At the rev-vdW-DF2 level, solid Sc(acac)3 (molecular crystal, space group Pbca, 8 formula units per primitive cell, hypothetical packing copied from the V analogue) shows an average Sc–O bond length of 2.102 Å, a shortest intermolecular O···H distance of 2.33 Å, a shortest intermolecular d(C···C) of 3.30 Å, a shortest intermolecular C···H distance of 2.81 Å and a shortest intermolecular Sc···C distance of 4.15 Å.